Task: estimate the r2SCAN on r2SCAN+rVV10 geometries result for reacted SiMe3Cl (split into C3H9Si (on O) and Cl (with no bond to the surface)) on Ge(100)-(2×1), with one OH and one H on each dimer, and every OH on the same side of the row (coverage 0.78 per nm²) (remark: other products may be lower).
Answer: vacuum-level shift upon adsorption (vs. the adsorbate-free surface) -0.18 eV

Task: estimate the transition-state theory with Eckart tunneling on r2SCAN-D4//ωB97X-D3(BJ) result for the gas-phase reaction CH3C(O)OH + Si(OCH3)(OSiH3)3 → Si(OH)(OSiH3)3 + CH3OC(CH3)O (second reactant: a molecular model of a methoxy group; surface modeled: silica) (remark: not checked against measurements).
Answer: common logarithm of the high-pressure limiting rate coefficient in cm³ molecule⁻¹ s⁻¹ at 100 °C -46.9, common logarithm of the high-pressure limiting rate coefficient in cm³ molecule⁻¹ s⁻¹ at 200 °C -40.4, common logarithm of the high-pressure limiting rate coefficient in cm³ molecule⁻¹ s⁻¹ at 300 °C -36.1 and common logarithm of the high-pressure limiting rate coefficient in cm³ molecule⁻¹ s⁻¹ at 400 °C -33.1

Q: What does DFT (LDA) give for anatase TiO2 with 1 Ga for Ti and 1 Sb for Ti in 8 formula units (lowest arrangement found, stress-free, space group P-42m, the ideal anatase cell's axes a ≤ b) (remark: the same calculation in PBEsol on the r2SCAN+rVV10 structure missed its lab check)?
A: The electronic dielectric constant along a is 6.11, the clamped-ion permittivity along the b axis is 6.11 and the optical dielectric constant along the c axis is 5.67.

Q: What does RPBE//rev-vdW-DF2 give for CH3O adsorbed on Ru(0001) precovered with 1.3 PhEt per nm² (1.59 nm² cell, PhEt: ethylbenzene) (remark: the same calculation in rev-vdW-DF2 missed its lab check on clean surfaces)?
A: The formation energy referenced to gas-phase CH4, H2O and H2 is 1.35 eV.

Task: estimate the scalar-relativistic ωB97M-V result for a neutral Ta atom interacting with a neutral Tl atom in vacuum (lowest electronic state found, relative to the separate atoms) (remark: not checked against measurements; lacks spin-orbit coupling, which matters here).
Answer: interaction energy at a separation of 2 Å 4.902 eV, interaction energy at a separation of 2.2 Å 1.439 eV, interaction energy at a separation of 2.4 Å -0.339 eV and interaction energy at a separation of 2.6 Å -1.069 eV

Task: estimate the ωB97X-D3(BJ) result for the gas-phase oxidative addition Rh(C2H4)(acac) + NH3 → RhH(C2H4)(acac)(NH2) (acac: acetylacetonate).
Answer: change in entropy from reactants to products at 298 K and 1 bar -152.4 J/(mol K) and ZPE correction to ΔH_rxn 3.6 kJ/mol

Q: What does B2GP-PLYP-D3(BJ)//ωB97X-D3(BJ) give for the gas-phase dissociative ionization e⁻ + AlH2(nBu) → AlH2 + nBu⁺ (rearranged) + 2 e⁻ (remark: not checked against measurements)?
A: The reaction threshold energy from thermochemistry at 0 K is 10.29 eV.

Q: What does B3LYP-D4/C-PCM give for the first transition state in the aqueous cleavage of the Si-O bond of Si(OSiH3)F2-OSiH3 (a cluster model of SiO2) by H2PO4⁻ (3 further explicit waters, etchant at 1 mol/L, associative path; at this point: Si-O forms)?
A: The Si–O distance to the leaving group is 1.612 angstrom, the magnitude of the imaginary frequency ν‡ is 98 cm-1, the Si-O distance (forming bond) is 2.395 angstrom and the angle between the forming bond and the leaving-group bond is 80 °.

Task: estimate the scalar-relativistic r2SCAN result for an isolated pair of neutral O and Cr atoms (lowest electronic state found, classical scattering by the repulsive part of the potential, O striking Cr at rest, by laboratory energy) (remark: not checked against measurements).
Answer: nuclear stopping cross section at 131 eV 92.1 eV Å², nuclear stopping cross section at 392 eV 165 eV Å², nuclear stopping cross section at 1308 eV 273 eV Å² and nuclear stopping cross section at 3923 eV 342 eV Å²

Q: What does CCSD(T)//ωB97X-D3(BJ) give for gaseous Si(OEt) (name: ethoxosilicon) (remark: not checked against measurements)?
A: The ionisation energy (vertical) is 6.61 eV, the adiabatic ionization potential is 6.09 eV, the EA (vertical) is 0.30 eV, the adiabatic electron affinity EA_ad is 0.44 eV and the anion VDE is 0.57 eV.

Q: What does PW6B95-D3(BJ)//ωB97X-D3(BJ) give for the gas-phase reaction MoOCl4 + Si(OCH3)(OSiH3)3 → MoO(OSi(OSiH3)3)Cl3 + CH3Cl (second reactant: a molecular model of a methoxy group; surface modeled: silica) (remark: not checked against measurements; the new group bends back onto the metal, which a surface may not allow)?
A: The H(products) − H(reactants) at 298 K is -66.1 kJ/mol.

Task: estimate the ωB97M-V/SMD//B3LYP-D4 result for H3O⁺-assisted cleavage of the Ge–Si bond by HF in water for the Ge(SiH3)(OH)2-SiH3 cluster model of SiGe (3 further explicit waters, etchant at 1 mol/L, its parts already together, an alternative to the lowest path found, associative path) (remark: this method missed its lab check; ωB97M-V's barriers for Ge and SiGe are far above those from measured etch rates).
Answer: free energy of activation ΔG_act (25 °C, max. rise from reactants or any prior minimum) 167.5 kJ/mol